DFT results

Q: What does TASK give for interstitial H near the a-SiO2/a-InGaZnO4 interface (within amorphous InGaZnO4, 6.0 Å off interface 2, attached to 1 O in charge state q = +1, to 1 In and 1 Zn in charge state q = -1) (remark: one site in one model; one charge is only metastable; the glass itself may hold the carrier; not converged with the cell's size; the same calculation in HSE06 missed its lab check)?
A: The transition level above valence band of amorphous InGaZnO4 (+1/-1) is 2.78 eV.